HSE06 on r²SCAN geometries run on amorphous mixed oxide of indium, gallium and zinc in the atomic proportions 2:1:2, O atom (bonded to 3 In and 1 Zn; 2.68 Å from the defect) at an O vacancy holding one H (charge -1; as H on metal; the missing O was bonded to 2 In and 2 Zn; nearest metals Zn at 2.0 Å, In at 2.1 Å, In at 2.3 Å, Zn at 2.4 Å and Ga at 2.7 Å) (remark: such values missed their lab check; a learned potential made the glass; it may ionize in a larger cell; metals trap two of the electrons, and in HSE06 such forms are almost never as stable as charge +1) finished: quadrupole coupling C_Q of ¹⁷O = -2.80 MHz
LAK on r²SCAN geometries run on amorphous In-Ga-Zn oxide (In:Ga:Zn = 3:1:1), O atom (bonded to 4 In; 3.67 Å from the defect) at an O vacancy holding one H (charge +1; as H on metal; the missing O was bonded to 2 In, 1 Ga and 1 Zn; nearest metals Ga at 1.9 Å, In at 2.4 Å, In at 2.5 Å, Zn at 2.6 Å and In at 3.4 Å) (remark: such values missed their lab check; a learned potential made the glass) finished: quadrupole coupling C_Q of ¹⁷O = -2.75 MHz
r²SCAN run on non-crystalline InGaZnO4, O atom (bonded to 1 In, 1 Ga and 2 Zn; 3.94 Å from the defect) at an O vacancy (charge +2; the missing O was bonded to 1 In and 3 Zn; nearest metals Zn at 2.0 Å, In at 2.2 Å, Zn at 2.4 Å, Zn at 2.7 Å and Zn at 3.3 Å) (remark: such values missed their lab check; a learned potential made the glass; includes a lasting rearrangement of the glass; the sign means little, as η is near 1) finished: quadrupole coupling C_Q of ¹⁷O = 2.88 MHz, field-gradient asymmetry η = 0.94
HSE06 on r²SCAN geometries run on amorphous In-Ga-Zn oxide (In:Ga:Zn = 4:1:1), O atom (bonded to 4 In at 2.14 to 2.63 Å), defect-free, quenched sample 2 (remark: such values missed their lab check; a learned potential made the glass) finished: quadrupole coupling C_Q of ¹⁷O = -1.70 MHz